Simulation summary

## amorphous oxide with a metal composition of In:Ga:Zn = 1:3:6, In atom (bonded to 5 O; 3.98 Å from the defect) at an O vacancy (charge 0; the missing O was bonded to 4 Zn; nearest metals Zn at 1.6 Å, Zn at 1.7 Å, Zn at 1.8 Å, Zn at 1.9 Å and Zn at 2.7 Å)
r²SCAN results
remark: such values missed their lab check, which had only other elements; a learned potential made the glass; the sign means little, as η is near 1
quadrupole coupling C_Q of ¹¹⁵In: -256 MHz
field-gradient asymmetry η: 0.99

## amorphous oxide with a metal composition of In:Ga:Zn = 1:1:2, O atom (bonded to 3 In and 1 Zn; 2.93 Å from the defect) at interstitial H (charge -1; as H on metal; nearest metals Zn at 1.7 Å, Zn at 1.9 Å, In at 2.2 Å, Zn at 2.7 Å and Ga at 3.5 Å)
HSE06 on r²SCAN geometries results
remark: such values missed their lab check; a learned potential made the glass; usually not the lowest form at this charge
quadrupole coupling C_Q of ¹⁷O: 3.83 MHz

## an isolated pair of neutral Be and Rb atoms, lowest electronic state found, spin-unrestricted
scalar-relativistic ωB97M-V results
remark: unlike r2SCAN's
net number of unpaired spins (0.8 Å apart): 1
net number of unpaired spins (1.1 Å apart): 1
net number of unpaired spins (1.2 Å apart): 1
net number of unpaired spins (1.3 Å apart): 1
net number of unpaired spins (1.4 Å apart): 1
net number of unpaired spins (1.5 Å apart): 1

## gas-phase dissociative electron attachment e⁻ + SiH2MeCl → SiH2Me⁻ + Cl
r²SCAN-D4//ωB97X-D3(BJ) results
remark: not checked against measurements
thermochemical threshold energy at 0 K: 3.72 eV

## amorphous oxide with a metal composition of In:Ga:Zn = 2:3:1, O atom (neighbours Ga at 1.85 Å (which has 4 O), Zn at 1.98 Å (5 O), In at 2.07 Å (4 O)), quenched structure 2, no defects
r²SCAN results
remark: not checked against measurements; a learned potential made the glass
initial-state O 1s binding-energy shift (relative to its element's mean in the defect-free film): 0.58 eV

## an antiparallel bilayer of SnS2 sliding from AbC AcB to AbC BaC stacking, under a vertical pressure of 4 GPa, sites lettered from the bottom, anions in capitals
optB86b-vdW results
remark: not checked against measurements; sensitive to the choice of valence shells
energy of a shear domain wall (Frenkel-Kontorova model): 1.288 eV/nm
energy of a tensile domain wall (Frenkel-Kontorova model): 2.087 eV/nm
width of a tensile domain wall (Frenkel-Kontorova model): 3.23 nm

## transition state in the aqueous cleavage of the Ge-Ge bond of GeH2(GeH3)-GeH3 (a cluster model of germanium) by acid hydrolysis with H3O⁺, 3 further explicit waters, etchant at 1 mol/L, direct path with no adduct; at this point: Ge-O forms, Ge-Ge breaks and 2 H transfers
ωB97M-V/SMD//B3LYP-D4 results
Ge-Ge Wiberg bond order (bond to the leaving group): 0.28
intrinsic atomic orbital charge on the central Ge: 0.53 e
intrinsic atomic orbital charge on the leaving Ge: -0.01 e
Ge-O Wiberg bond order (forming bond): 0.38

## gas-phase reaction Ru(dmpd)2 → Ru(CH3C(CH2)CHC(CH2)CH2) + Hdmpd, Hdmpd: 2,4-dimethyl-1,3-pentadiene, dmpd: 2,4-dimethylpentadienyl
optB88-vdW//PBE0-D3(BJ) results
remark: the same calculation in ωB97M-V missed its lab check on main-group barriers; the saddle lies below the separated products
activation enthalpy at 298 K (one step): 237.8 kJ/mol

## bare Mo(110), reaction MoOCl4 → MoCl4* + O*, 1.12 nm² cell
r²SCAN+rVV10 results
remark: a structure isn't fully relaxed; an unconfirmed saddle
Bader charge of the reacting O atom at the transition state: -1.11 e

## o-Hf₀.₂₅Zr₀.₇₅O₂ (Pca2₁, polar) with 6.25% of O sites vacant and uncompensated, fully relaxed Zr₂₄Hf₈O₆₀ supercell, one special quasi-random structure
HSE06 results
remark: not checked against measurements
Hill bulk modulus: 199 GPa
Hill shear modulus: 105 GPa

## bare Ru(0001), surface Ru atom (bonded to 9 Ru, and to F of the adsorbate; level with the adsorbate-free surface's top heavy atom; one of 4 alike) beside intact adsorbed MoF6, coverage 0.99 per nm²
RPBE ΔSCF on r²SCAN+rVV10 geometries results
remark: its lab check passed, but had no case like this; at best metastable, as a reacted form is lower
core-level Ru 3d5/2 binding energy (from the Fermi level, calibrated to one measured line): 279.78 eV
core-level Ru 3d5/2 binding-energy shift (relative to the substrate's own line): -0.22 eV

## Sc-site Zn at the [001] symmetric tilt Σ5 (210) boundary in the L1₂ intermetallic Al₃Sc, 1 solute atom per 1.12 nm²
r²SCAN results
remark: not checked against measurements
Rice-Wang change in the work of separation per solute atom (negative if embrittling) (solute at its most stable site on either fracture surface): -0.05 eV
change in the work of separation per area (solute at its most stable site on either fracture surface): -0.01 J/m²
free-surface segregation energy from a substitutional site in bulk Al3Sc (negative if bound) (solute at its most stable site on either fracture surface): -1.04 eV